DFT results

With TASK, we obtain for interstitial gallium near the interface between amorphous Al2O3 and the underlying amorphous InGaZn4O7 (0.2 Å past interface 1 into the amorphous Al2O3, for q = +3 bound to 4 O, for q = +1 bound to 3 O + 2 Zn) (remark: one site in one model; a metastable level in HSE06; not converged with the cell's size; the same calculation in HSE06 missed its lab check) a +2/+1 trap level above the valence band edge of amorphous InGaZn4O7 of 1.26 eV.
Calculations on substitutional zirconium on an molybdenum site in a-Mo2C (avg. over sites) with RPBE on r²SCAN geometries (remark: not checked against measurements; a learned potential made the glass; only 2 sites gave a value; sites were chosen for an easy hop of the host's atom) yield an impurity–vacancy binding energy with a neighboring V_Mo (positive values mean attraction) of 0.51 eV, a hopping barrier to a neighbouring vacant Mo site of 0.71 eV and an Ea(vacancy hop) − Ea(Mo self-hop), from barrier difference minus vacancy binding of -0.89 eV.
With rev-vdW-DF2, we obtain for an ordered monolayer of the phosphonic acid C12H24F3O3P (R-PO(OH)2 → RPO3H* + ½ H2, R = 12,12,12-trifluorododecyl) on (111) face of bare rhodium (4.02 molecules per square nanometre, with 1 in the computational cell) (remark: this kind of calculation missed its lab check; such tilts were far too large) a chain tilt angle from the surface normal of 45 degrees.
Calculations on the reaction Zn(C2H5)2(g) + H* → ZnC2H5* + C2H6(g) (exchange with a surface group; the molecule's C atom bonds to the surface group's H atom, and the rest of the molecule stays on the surface) at a surface N adatom on N-adatom 2×2 surface of GaN(0001), covered with H (surface cell area 1.05 nm²) with r²SCAN+rVV10 yield a Bader charge on the reacting N atom in the transition state of -1.53 e, a Bader charge on the reacting H atom in the transition state of 0.33 e, a Bader charge on the reacting Zn atom in the transition state of 0.91 e and a Bader charge on the reacting C atom in the transition state of -0.34 e.
With ωB97X-D3(BJ), we obtain for the bimolecular gas-phase exchange Zr(C2H5)Cl3 + Zn(C2H5)2 → Zr(C2H5)2Cl2 + Zn(C2H5)Cl a reaction entropy change ΔS at 298 K and a pressure of 1 bar of -13.9 J/(mol K) and a ZPE contribution to the enthalpy of reaction of -0.2 kJ/mol.
Calculations on an O atom (neighbours Ga at 1.85 Å (which has 5 O), Ga at 1.90 Å (6 O), Ga at 1.95 Å (5 O); 3.39 Å from the defect) at an O vacancy holding one H (charge +1; as H on metal; the missing O was bonded to 1 In and 2 Ga; nearest metals Ga at 1.9 Å, In at 2.3 Å, Ga at 2.8 Å, In at 3.5 Å and In at 3.6 Å) in amorphous In-Ga oxide (In:Ga = 1:1) with HSE06 ΔSCF on r²SCAN geometries (remark: not checked against measurements; a learned potential made the glass; without the cell's charged background, about 0.2 eV higher per unit of positive charge) yield an O 1s BE shift vs. mean O BE of the defect-free film of -0.59 eV.
With r²SCAN on HSE06 geometries, we obtain for Rh_Ti in rutile TiO2 (charge 0, spin 1/2, about C2h symmetry, nucleus: O with 2 Ti at 1.90 to 1.96 Å and 1 Rh at 2.00 Å, 2.0 Å from the atom with the most spin, mean of 2 alike) a nuclear quadrupole coupling constant of ¹⁷O of -4.92 MHz and a spin-up minus spin-down electron count in the atom's Voronoi cell of 0.013 electrons.
Calculations on interstitial Ru in InAl3As4 (P-43m) (an ordered alloy) with r²SCAN with HSE06 band edges (remark: a lower state may be missing; less sure for a partly filled d or f shell) yield an ε(+2/+1) − Ev of 0.52 eV, an Ec − ε(+2/+1) of 1.63 eV, an ε(+1/0) − Ev of 0.89 eV and an Ec − ε(+1/0) of 1.26 eV.
With PBEsol, we obtain for an isolated Sb adatom on a 1T-SnS2 monolayer (without surface reaction) (remark: the same calculation in r2SCAN+rVV10 missed its lab check) an atomic binding energy to the surface, referenced to the atom in vacuum (positive if bound) of 1.55 eV.
With r²SCAN+rVV10, we obtain for Ge_2O≡Ge dangling bond near the Ge(001)/HfO2 interface (0.4 Å into the Ge from interface 2, the lower (001) face of Ge against HfO2, total charge 0, reaction: among the atoms of Ge• + HF, a step that breaks Ge-O, O-Hf, O-Hf, O-Hf, Hf-O, Hf-O, Hf-O, O-Hf, O-Hf, O-Hf, O-H and Hf-F and forms Ge-F and Ge-H) (remark: one path at one site in one model; the start was held apart, and is no minimum; may include a change elsewhere in the stack; the path dips below its start; not checked against measurements) an IS energy referenced to the separated reactants, neutral dangling bond and gas-phase HF of -0.98 eV.
With r²SCAN ΔSCF on r²SCAN+rVV10 geometries, we obtain for a surface Zn atom (bonded to 3 S, and to Cl and Hf of the adsorbate; 0.5 Å below the adsorbate-free surface's top heavy atom) beside intact adsorbed HfCl4 on bare zinc-blende ZnS(110) (0.82 nm⁻² coverage) (remark: its lab check passed, but had no case like this; its calibration, in a metal, may not carry over) a binding energy Eb of the zinc 2p3/2 level with respect to the vacuum level of the surface without adsorbates (calibrated to one measured line) of 1027.56 eV.
With DD-PBE0 on HSE06 geometries, we obtain for Ag_In in bixbyite In2O3 (charge -1, spin 1/2, on the In site with 6 O at a mean 2.19 Å, about C2 symmetry, nucleus: In with 6 O at 2.14 to 2.24 Å, 3.77 Å from the atom with the most spin, mean of 2 alike) (remark: the isotropic part lacks core polarization) an isotropic part of the ¹¹⁵In hyperfine interaction of -16.3 MHz and a b(¹¹⁵In) (A∥ = a + 2b) of 1.56 MHz.